DFT results

compound  symmetry  system  theory  result
Fe4InGa  P-3m1  1/1 SL  DFT (LDA)  C13 113.0 GPa; C33 273.2 GPa; C44 62.39 GPa; max. atomic spin moment m_s 2.165 μB; spin-orbit-induced magnetic anisotropy energy (positive for an easy axis) -0.060 meV/atom; volumetric magnetocrystalline anisotropy K_mc (positive for easy axis, negative for easy plane) -0.769 MJ/m³
WFePt2  P4/mmm  -  DFT (r2SCAN)  C13 171.2 GPa; C33 392.9 GPa; C44 133.2 GPa; max. atomic spin moment m_s 3.287 μB; atomic orbital magnetic moment (most magnetic element) 0.057 μB; Poisson's ratio (Voigt–Reuss–Hill average) 0.280
NpAlGa  P6/mmm  1/1 SL  DFT-PBEsol  C13 54.70 GPa; C33 127.9 GPa; C44 94.90 GPa; max. atomic spin moment m_s 3.097 μB; Poisson's ratio (Voigt–Reuss–Hill average) 0.285; speed of sound (longitudinal, polycrystalline) 3.760 km/s